Computed values

Within r2SCAN, zinc blende GaN doped with 16.7% Er on the cation sites (stress-free, one quasi-random Ga40Er8N48 cell) (remark: not checked against measurements) is found to have an energy relative to the wurtzite-type (B4) structure of 44.3 meV per formula unit.

An O atom (bonded to 1 In and 3 Zn; 3.56 Å from the defect) at interstitial H (charge -1; as a hydroxyl; nearest metals Ga at 2.7 Å, In at 2.8 Å, In at 2.8 Å, Zn at 2.9 Å and In at 2.9 Å) in am-InGaZnO4 was studied in LAK on r2SCAN geometries (remark: such values missed their lab check; a learned potential made the glass; it may ionize in a larger cell; metals trap two of the electrons, and in HSE06 such forms are almost never as stable as charge +1), where its nuclear quadrupole coupling constant C_Q of ¹⁷O equals -1.08 MHz.